formula & symmetry & theory & remark & formation energy [eV/atom] & lab value \\
\hline
WOF4 (tungsten oxytetrafluoride) & P-1, triclinic & B3LYP & it relaxed far from the starting structure & -2.79 & WOF4 (C2/m): formation enthalpy = -333.3 kcal/mol (298 K) \\